First-principles data

free-standing wurtzite (P6_3mc) GaN(101̄0) slab with 4 cation layers, before adsorption by r2SCAN+rVV10 (remark: the same calculation in HSE06 missed its lab check; the k-mesh can miss a band edge) -> bulk-referenced ionization potential (average of the two surfaces) 6.09 eV
gaseous W(iPr)Cl5, name: pentachloro(isopropyl)tungsten by ωB97X-D3(BJ) -> distance from the tungsten centre to a ligand carbon atom 2.165 Å, shortest W–Cl bond length (central atom to ligand) 2.264 Å, longest W–Cl distance from the central atom to a ligand 2.345 Å, smallest ∠(C–W–Cl) 77 deg, widest C–W–Cl angle 153 deg, smallest Cl–W–Cl bond angle 79 deg
NiAl (Pm-3m), Fe on Al's site at the antiphase boundary on (112), with a shift of 1/2[11-1] by PBEsol on r2SCAN geometries (remark: not checked against measurements) -> segregation energy at the site closest to the fault plane (negative = bound) -0.389 eV
gaseous MoCl2I, name: dichloroiodomolybdenum by B2GP-PLYP-D3(BJ)//ωB97X-D3(BJ) (remark: not checked against measurements; probably a little low, as the bonds to iodine come out too short) -> EA_v 1.91 eV, VDE of the anion 3.03 eV
interstitial H near the interface of amorphous HfO2 on amorphous InGa3Zn2O8, 3.4 Å into the amorphous HfO2 from interface 2, bonded to 1 O at charge +1, bonded to 2 Hf at charge -1 by HSE06 (remark: one site in one model; one charge is only metastable; this method missed its lab check) -> (+1/-1) charge transition level above the VBM of amorphous HfO₂ 3.56 eV, E_C − E_t (+1/-1, a-HfO₂) 1.99 eV
otherwise H-saturated 2×1 Si₀.₂₅Ge₀.₇₅(001) surface, band of the antisymmetric deformation of SiH3 bonded to Si (4 modes per cell) at the reacting site after the step Si2H6(g) → SiH3* + SiH3* (at the two atoms of one dimer (bare Si and bare Si)), slab model with a cell area of 2.5 nm² by PBEsol (remark: not checked against measurements; the product may have lower forms; rough, from few k-points) -> sum of the two in-plane components of the infrared intensity per cell 260 km/mol
atomic hydrogen on the silicon-terminated (112) face of tetragonal MoSi₂ precovered with fluorine at 9.7 atoms/nm², periodic surface cell of 1.24 square nanometres by r2SCAN+rVV10//rev-vdW-DF2 (remark: the same calculation in rev-vdW-DF2 missed its lab check on clean surfaces; the surface itself rearranges; may include a further rebuilding of the surface) -> ΔE_form, H₂(g) reference -0.25 eV, change in adsorption energy relative to the clean surface (positive = weaker binding) 0.37 eV
bare Cu(111), N atom (bonded to H, C and N) of intact adsorbed 1,2,4-triazole, coverage 1.14 per nm² by r2SCAN+rVV10 -> internuclear distance of the nitrogen-hydrogen bond 1.02 Å, internuclear distance of the nitrogen-carbon bond 1.34 Å, N-N bond distance 1.35 Å, z − z(top heavy atom of the adsorbate-free surface) 2.9 Å